Task: estimate the transition-state theory on optB88-vdW//r2SCAN+rVV10 result for the reaction [C2H2N3]* + HfCp(NMe2)3 → NMe2* + [C2H2N3]Hf(C5H5)(NMe2)2 (HfCp(NMe2)3 = (cyclopentadienyl)tris(dimethylamido)hafnium) at a full inhibitor layer of 1,2,4-triazole (bound by triazole + OH* → C2H2N3* + H2O; 3.4 per nm²), less one molecule per cell, on amorphous SiO2 with 4.1 OH/nm² (cell footprint 1.45 nm², gas pressure set to 10 Pa) (remark: not checked against measurements; a higher saddle may lie on the way; an unconfirmed saddle; one patch of a glass that a learned potential made; the by-product is still bonded; the slab has a lower form; with estimated vibrations).
Answer: log10 of the net rate per site in s⁻¹ at 150 °C, ignoring competing reactions 1.1, log10 of the net rate per site in s⁻¹ at 250 °C, ignoring competing reactions 0.1 and log10 of the net rate per site in s⁻¹ at 350 °C, ignoring competing reactions -0.5

Task: estimate the transition-state theory on optB88-vdW//r2SCAN+rVV10 result for the reaction [C4H9S]* + Hf(NMe2)4 → NMe2* + [C4H9S]Hf(NMe2)3 (Hf(NMe2)4 = tetrakis(dimethylamido)hafnium) at a full inhibitor layer of butanethiol (bound by BuSH + OH* → C4H9S* + H2O; 3.1 per nm²) on amorphous Ta2O5 with 4.7 OH/nm² (cell footprint 1.27 nm², gas pressure set to 10 Pa) (remark: not checked against measurements; no saddle was found; one patch of a glass that a learned potential made; the adsorbed product is only the whole precursor, with a bridging ligand; the products lie above the transition state; the slab has a lower form; with estimated vibrations).
Answer: log10 of the net rate per site in s⁻¹ at 150 °C, ignoring competing reactions 3.0, log10 of the net rate per site in s⁻¹ at 250 °C, ignoring competing reactions 3.0 and log10 of the net rate per site in s⁻¹ at 350 °C, ignoring competing reactions 3.1

Q: What does transition-state theory on r2SCAN+rVV10 give for the reaction HfCp(NMe2)3 → Hf(C5H5)(NMe2)2* + NMe2* (HfCp(NMe2)3 = (cyclopentadienyl)tris(dimethylamido)hafnium) at a full inhibitor layer of CF3COOH (bound by CF3COOH → C2O2F3* + ½ H2; 6.1 per nm²) on bare Cu(111) surface (cell footprint 1.48 nm², gas pressure set to 10 Pa) (remark: not checked against measurements; a lower path may exist; from a constrained structure, not a true saddle; the adsorbed precursor is ionized, so this holds only at about one per cell; the final products' energy is unknown; the inhibitors move aside, over an unknown barrier; with estimated vibrations)?
A: The log10 of the net rate per site in s⁻¹ at 150 °C, ignoring competing reactions is -62.1, the log10 of the net rate per site in s⁻¹ at 250 °C, ignoring competing reactions is -51.3 and the log10 of the net rate per site in s⁻¹ at 350 °C, ignoring competing reactions is -43.9.

Q: What does transition-state theory on rev-vdW-DF2//r2SCAN+rVV10 give for the reaction F* + HfCl4 → Cl* + HfFCl3 on a-Al2O3 (F coverage: 7.2 nm⁻²) (cell footprint 1.11 nm², gas pressure set to 10 Pa) (remark: this method missed its lab check on sticking probabilities; a higher saddle may lie on the way; a lower path may exist; includes a rearrangement of the surface; one patch of a glass that a learned potential made; other bonds change too; the saddle may be that of another motion; the slab has a lower form; with estimated vibrations)?
A: The log10 of the net rate per site in s⁻¹ at 150 °C, ignoring competing reactions is 3.3, the log10 of the net rate per site in s⁻¹ at 250 °C, ignoring competing reactions is 2.6, the log10 of the net rate per site in s⁻¹ at 350 °C, ignoring competing reactions is 2.0 and the log10 of the net rate per site in s⁻¹ at 450 °C, ignoring competing reactions is 1.6.